Pb₅Se₃Te₂ (space group No. 12)
functional: DFT (PBEsol)
remark: doubtful: it relaxed to a cell whose proportions differ from the given one's by over 8%
effective mass of electrons: 0.12 mₑ

SnPbSeTe, nanosheet
functional: DFT-LDA
remark: doubtful
E_vac − E_VBM: 4.2 eV